Calculated properties

α-gallium(III) nitride, Rhᵢ, charge +1, spin 1, about C3v symmetry, nucleus: Rh with 6 N at 2.22 to 2.43 Å and 6 Ga at 2.29 to 2.61 Å, part of the defect and with the most spin; DD-PBE0 on HSE06 geometries (remark: transition-metal guests' couplings missed their lab check; the orbital term is left out, and may be large); ¹⁰³Rh isotropic hyperfine coupling constant A_iso 53.7 MHz; anisotropic ¹⁰³Rh hyperfine constant b (A∥ = a + 2b) 2.17 MHz